H_i in a-In-Ga-O (In:Ga = 3:1), number of atoms: 180, sample index: 1; r²SCAN (remark: a learned potential made the glass; not checked against measurements; the RPA puts such levels lower in energy); conduction band minimum minus the (+1/-1) transition level from the lowest formation energy over sites in each charge state (only the hydride included for -1): -1.29 eV; (+1/-1) charge transition level below the conduction band minimum, between the most stable site of each charge state: -0.85 eV
substitutional fluorine impurity (F_O) in amorphous In-Ga-Zn-O of composition In:Ga:Zn = 3:2:1, O site, originally CN = 4 with r(Ga–O) = 1.98, 2.11 Å and r(In–O) = 2.12, 2.19 Å; HISS (remark: a learned potential made the glass; not checked against measurements; one site in one model; in a larger cell the conduction band may take its electrons); charge-state transition level (-1/+1) under the CBM: -0.77 eV